Compound  System  Method  Remark  Activation barrier from the separately adsorbed reactants [eV]
step SiF* + H* → HF* + Si* on the (0001) facet of Ru  -  optB88-vdW//rev-vdW-DF2  the same calculation in rev-vdW-DF2 missed its lab check  2.41
Zn(C2H5)2F* + MoOF3* → MoO(C2H5)F3* + Zn(C2H5)F* on Mo(110)  -  r²SCAN+rVV10//rev-vdW-DF2  the same calculation in rev-vdW-DF2 missed its lab check; a bond is so stretched that an adsorbate may be little more than its pieces; the barrier may be far too high, as the path may not begin at the reactant's lowest pose; only an estimate, as no saddle converged  1.25
Al(CH3)2Cl* + IrF6* -> Al(CH3)2ClF* + IrF5* on Al/Ir-terminated IrAl (110)  -  RPBE//rev-vdW-DF2  the surface itself rearranges; further bonds break past the saddle  0.26
reaction Rh(cod)(Cp)* + O* → Rh(cyclo[CH2CH2CHCHCH2CHCHCH])(Cp)* + OH* on Rh(111)  cod: 1,5-cyclooctadiene  rev-vdW-DF2  this method missed its lab check; DFT didn't follow the whole path  1.38
CH3CH(CH3)CH3* formation via Ti(CH3CH(CH2)CH3)F3* + H* → TiF3* + CH3CH(CH3)CH3* on the Al3Ti(110) surface terminated by aluminum  -  optB88-vdW//rev-vdW-DF2  the same calculation in rev-vdW-DF2 missed its lab check  0.76
the reaction TiCpCl3* + Si* → TiCpCl2* + SiCl* on Si-terminated C49-TiSi2(021) (axes a < c < b)  -  rev-vdW-DF2  this method missed its lab check; a lower path, on which other bonds change too, may exist; the barrier may be too low, as DFT didn't follow the whole path  0.32
the reaction H2O* + F* → HF* + OH* on Cu(111)  -  rev-vdW-DF2  this method missed its lab check; a lower minimum lies just before the saddle; the top lies below the separated reactants or products  0.23
reaction Ir(C2H4)2(Cp)* + H* → Ir(C2H4)2* + CpH* on Si-terminated IrSi(011) (axes b < a < c)  -  rev-vdW-DF2  this method missed its lab check; an adsorbed state has a lower form, perhaps behind a barrier; the path may rise further; only an estimate, as no saddle converged  1.17
RuF5* + AlCl2* → RuF4* + AlCl2F* step on the (100) surface of RuAl with Al termination  -  r²SCAN+rVV10//rev-vdW-DF2  the same calculation in rev-vdW-DF2 missed its lab check  0.73
the reaction MoCl5* + Si* → MoCl4* + SiCl* on Si-terminated Mo3Si(110)  -  r²SCAN+rVV10//rev-vdW-DF2  the same calculation in rev-vdW-DF2 missed its lab check; a lower path, on which other bonds change too, may exist  0.79
the reaction Al(CH3)3Cl* + RhCl2* → Al(CH3)2Cl* + Rh(CH3)Cl2* on Al/Rh-terminated RhAl(110)  -  r²SCAN+rVV10//rev-vdW-DF2  the same calculation in rev-vdW-DF2 missed its lab check; a pose with a barely broken bond is lower; the saddle is only one stage's, and another may be higher; DFT didn't follow the whole path  0.80
c-[C(C)CHCHCHCH]* + O* → c-[C(C)CCHCHCH]* + OH* on Ir(211)  -  optB88-vdW//rev-vdW-DF2  the same calculation in rev-vdW-DF2 missed its lab check; the barrier may be too low, as DFT didn't follow the whole path  1.66
elementary step ScHCl2* + H* → ScCl2* + H2* on Al/Sc-terminated Al3Sc(111)  -  optB88-vdW//rev-vdW-DF2  the same calculation in rev-vdW-DF2 missed its lab check; the saddle is only one stage's, and another may be higher; DFT didn't follow the whole path  0.91
step in which adsorbed CH3CH2C(O)CCHCHCH and adsorbed O react to give adsorbed CH3CH2C(O)CCHCHC and adsorbed OH on Co(0001)  -  RPBE//rev-vdW-DF2  -  1.14
step in which adsorbed (CH3)3CNH2 and adsorbed O react to give adsorbed CH3C(CH2)(CH3)NH2 and adsorbed OH on W(110)  -  optB88-vdW//rev-vdW-DF2  the same calculation in rev-vdW-DF2 missed its lab check  1.53
adsorbed SiH4 + adsorbed Br → adsorbed SiH3 + adsorbed HBr on Si-terminated tetragonal MoSi2(112)  -  r²SCAN+rVV10//rev-vdW-DF2  the same calculation in rev-vdW-DF2 missed its lab check  1.40
the reaction Co(Me-amd)2* + H* → Co(Me-amd)* + HMe-amd* on Co/Si-terminated CoSi(100)  HMe-amd: N,N'-dimethylacetamidine, Me-amd: N,N'-dimethylacetamidinate  r²SCAN+rVV10//rev-vdW-DF2  the same calculation in rev-vdW-DF2 missed its lab check; the energy of spin polarization is rev-vdW-DF2's; the barrier may be too low, as DFT didn't follow the whole path; the barrier may be far too high, as the path may not begin at the reactant's lowest pose; the slab's lower magnetic state isn't used  1.33
AlH(CH3)2Cl* + CoCl* -> AlH(CH3)Cl* + Co(CH3)Cl* on Al/Co-terminated CoAl (110)  -  r²SCAN+rVV10//rev-vdW-DF2  the same calculation in rev-vdW-DF2 missed its lab check; the energy of spin polarization is rev-vdW-DF2's; the program warned about an electronic state; a lower minimum lies just before the saddle; only an estimate, as no saddle converged; the slab's lower magnetic state isn't used; further bonds break past the saddle  0.49
elementary reaction NH3* + Cl* → NH2* + HCl* on ε-TaN(10-11) with N termination  -  optB88-vdW//rev-vdW-DF2  the same calculation in rev-vdW-DF2 missed its lab check; freeing the products takes more than this barrier; only an estimate, as no saddle converged; a reactant or product has no intact minimum  2.00
elementary step Al(N(CH3)2)3* + Ta(CH3)3Cl2* → Al(N(CH3)2)3Cl* + Ta(CH3)3Cl* over Al3Ta(110) with Al termination  -  rev-vdW-DF2  this method missed its lab check; an adsorbed state has a lower form, perhaps behind a barrier  0.41
reaction Ni(Cp)* + H* → Ni* + CpH* on Ni-terminated δ-Ni2Si(100) (axes b < a < c)  -  optB88-vdW//rev-vdW-DF2  the same calculation in rev-vdW-DF2 missed its lab check; the saddle is only one stage's, and another may be higher; DFT didn't follow the whole path  0.69
the reaction MoBr2* + H* → MoBr* + HBr* on Mo/N-terminated β-Mo2N(001)  -  optB88-vdW//rev-vdW-DF2  the same calculation in rev-vdW-DF2 missed its lab check; the program warned about an electronic state; only an estimate, as no saddle converged  2.51
step in which adsorbed CH3C(CH2)NC and adsorbed O react to give adsorbed CH3C(CH)NC and adsorbed OH on Ni(111)  -  optB88-vdW//rev-vdW-DF2  the same calculation in rev-vdW-DF2 missed its lab check  1.12
reaction TiF* + H* → Ti* + HF* on Al-terminated γ-TiAl(110)  -  r²SCAN+rVV10//rev-vdW-DF2  the same calculation in rev-vdW-DF2 missed its lab check; the energy of spin polarization is rev-vdW-DF2's; the saddle is only one stage's, and another may be higher; DFT didn't follow the whole path; the slab's lower magnetic state isn't used; the top lies below the separated reactants or products  2.68